{"compound": "ScCdPd4", "space_group": "F-43m", "system": "on the lattice of ScCdNi4", "method": "WC", "D(E) averaged from about 0.2 eV below to about 0.2 eV above EF [states/eV per atom]": 0.311}
{"compound": "Au2VZr5", "space_group": "No. 115", "method": "HSE06", "remark": "not the ground state", "D(E) averaged from about 0.2 eV below to about 0.2 eV above EF [states/eV per atom]": 0.494, "spin polarization near the Fermi level [%]": -8.57, "largest local magnetic moment (spin contribution) [μ_B]": 2.490}
{"compound": "CaIrRuSi2", "space_group": "No. 119", "method": "PBEsol", "product of resistivity and electron mean free path in the ab plane [10⁻¹⁶ Ω m²]": 16.74, "ρλ along the c-axis [10⁻¹⁶ Ω m²]": 10.84, "ν_VRH": 0.259, "isotropic aggregate VP [km/s]": 5.660, "transverse sound velocity vt of the polycrystalline aggregate [km/s]": 3.230, "θD from the mean sound velocity [K]": 419.5}
{"compound": "ZrPtGa", "space_group": "P63/mmc", "method": "r2SCAN", "frequency of the lowest Γ-point optical mode (negative values denote imaginary frequencies) [cm-1]": 41.34}
{"compound": "Hf2IrMn3", "space_group": "No. 166", "method": "PBEsol", "remark": "not the ground state", "V/N [Å^3/atom]": 14.3}
{"compound": "AlAuSSe", "space_group": "No. 28", "method": "LDA", "remark": "doubtful: it includes the strain energy of another functional's geometry", "alloy formation enthalpy from the Pccm parent compounds AuAlS2 and AuAlSe2 [meV atom⁻¹]": 0.607}
{"compound": "ordered Mg0.5Cd0.25Zn0.25Te", "space_group": "No. 160", "method": "HSE06", "E_form [eV atom⁻¹]": -0.81}
{"compound": "Nb2S3V", "space_group": "No. 155", "method": "SCAN", "D(E) averaged from about 0.4 eV below to about 0.4 eV above EF [states/eV per atom]": 0.678, "alloy formation enthalpy from the P-6m2 parent compounds NbS and VS [meV atom⁻¹]": 23.41}